When WSBr4 (P-1, No. 2) (P = 0.5 GPa) is calculated with DFT-LDA, the calculated E_g is 1.17 eV.
We ran non-SCC DFTB+LJ (tight binding) on C36H32O4 (P-1) (at 3 GPa) and found that its calculated E_g is 4.47 eV.
We ran SOGGA11-X on PdS6Br2 (P-1, No. 2) (+1% uniaxial deformation along [001], cell otherwise fixed) and found that its calculated E_g is 4.04 eV.
We ran HSE06+D3 on HfClI3 (P63mc, No. 186) and found that its calculated E_g is 4.13 eV.
When HfZr2Se6 (P-31c) (+2% biaxial strain in the (0001) plane) is calculated with HSE12s, the calculated E_g is 1.08 eV.
When Ga6TeSe2S3 (P3m1, No. 156) (+1% [1-100] uniaxial strain) is calculated with HSE06+D3, the calculated E_g is 0.80 eV.
When La2Pd3PtAgGa3 (Cm, No. 8) (-1% equibiaxial strain in (001)) is calculated with r²SCAN (remark: doubtful: it relaxed to a cell whose proportions differ from the given one's by over 8%), the calculated E_g is 0.00 eV.
We ran HISS on TaW3Cu2 (Cmmm, No. 65) (+3% [010] uniaxial strain) and found that its calculated E_g is 0.00 eV.
We ran rVV10 on Zr2NbWS8 (Imm2) and found that its calculated E_g is 0.00 eV.
When WInOBr4 (C2/m, No. 12) (-4.5% equibiaxial strain in (100)) is calculated with BEEF-vdW, the calculated E_g is 0.00 eV.
We ran r²SCAN on HfTaNbWSi2 (Ama2, No. 40) and found that its calculated E_g is 0.00 eV.
We ran HSE on Zr2AgNi3In2 (P-4m2, No. 115) (-1.5% [001] uniaxial strain) and found that its calculated E_g is 0.00 eV.